DFT results

## BaLaCrTiO6 (F-43m)
r²SCAN+U results
density: 6.41 g/cm³